## TiVIr<sub>6</sub> (space group P-6m2), pressurized to 10 GPa
r2SCAN results
cell volume per atom: 13.6 Å³ per atom